Calculations on the chlorine-on-oxygen substitutional defect in InGaZnO4 (amorphous) (at an O site originally bonded to Ga at 1.86 Å, Zn at 1.97 Å, In at 2.21 Å) with HISS (remark: a learned potential made the glass; not checked against measurements; one site in one model; includes a lasting rearrangement of the glass) yield a Fermi level, counted upwards from the conduction band minimum, at which the ion takes two electrons and parts into a neutral O vacancy and a distant ion (charge +1) of 0.20 eV.
With r2SCAN ΔSCF on r2SCAN+rVV10 geometries, we obtain for a surface F atom (bonded to Hf; accepting an H bond from F; 1.5 Å below the adsorbate-free surface's top heavy atom) beside intact adsorbed HF on amorphous HfO2 with 6.7 F per nm² (coverage 0.84 per nm²) (remark: its lab check passed, but had no case like this; one small patch, and a learned potential made the glass; the surface is metastable, as it has a lower form; at best metastable, as a reacted form is lower; a bond of the surface opens) a core-level F 1s binding energy (from the vacuum level of the adsorbate-free surface, calibrated to one measured line) of 691.84 eV.